{"formula": "ordered Ga0.5Al0.5I2", "sg": "P2_12_12_1", "xc": "HSE06", "calculated energy gap [eV]": 4.04}
{"formula": "AgAuHg", "sg": "P3m1", "xc": "r²SCAN+rVV10", "calculated energy gap [eV]": 0.00}